Calculations on the dissociation of adsorbed HCHO into adsorbed CH2 and O on Mo(110) with 2.3 preadsorbed Cp ligands per nm² (surface cell area 1.75 nm²) with harmonic transition-state theory on rev-vdW-DF2 (remark: this method missed its lab check on clean surfaces' barriers; any barrier to entering the layer is left out) yield a decadic logarithm of the reactive sticking coefficient at 300 °C in the absence of blocking by the layer of 0.0. With harmonic transition-state theory on RPBE//rev-vdW-DF2, we obtain for the BH3* → BH2* + H* step on ruthenium(10-15) carrying 2.4 preadsorbed N,N'-dimethylacetamidinate (Me-amd) ligands per nm² (1.69 nm² cell, Me-amd: N,N'-dimethylacetamidinate) (remark: any barrier to entering the layer is left out) a decadic logarithm of the reactive sticking coefficient at 300 °C in the absence of blocking by the layer of 0.0. With harmonic transition-state theory on rev-vdW-DF2, we obtain for the hfac (hexafluoroacetylacetonate) H-loss step Ir(hfac)(CO)2* → Ir(CF3C(O)CC(CF3)O)(CO)2* + H* on Ir(211) precovered with 7.7 NH per nm² (1.82 nm² cell, hfac: hexafluoroacetylacetonate) (remark: this method missed its lab check on clean surfaces' barriers; the barrier may be far too high, as the path may not begin at the reactant's lowest pose; may be too fast, as any rise to the separated fragments isn't counted) a decadic logarithm of the reactive sticking coefficient at 300 °C in the absence of blocking by the layer of -3.6.